First-principles data

| Formula | Case | Theory | Remark | Harmonic wavenumber [cm-1] |
|---|---|---|---|---|
| α-cristobalite SiO2(101) surface with 4.9 single silanol groups per nm² | band of the torsion of OH bonded to Si (one mode per cell) at the reacting site after the step Ge-O-H* + HfCl4 → Ge-O-HfCl3* + HCl (earlier: GeCl4 binds at O-H and loses Cl as HCl, then H2O replaces the grafted group's Cl with OH, releasing HCl (three times)), slab model with a cell area of 1.6 nm² | GGA-PBEsol | such values missed their lab check in r2SCAN+rVV10; the product may have lower forms; less sure, as it couples to atoms that were held | 594 |